DFT results

We ran LAK on r²SCAN geometries on a Zn atom (bonded to 4 O at 1.93 to 2.05 Å) in amorphous InGaZnO4 (defect-free, quenched sample 8) (remark: such values missed their lab check; a learned potential made the glass) and found that its C_Q(⁶⁷Zn) is -23.3 MHz.